Simulation summary

Nb2Rh [I4/mcm], (101) surface, 10.0 Å film
functional: HISS
remark: doubtful: it includes the strain energy of another functional's geometry
surface formation energy: 2.68 J/m²

NbPtB [Cmcm], neutral vacancy on the B sublattice, 30-atom cell, from the pure elements
functional: SevenNet-l3i5 (machine-learned potential)
energy of formation: 1.83 eV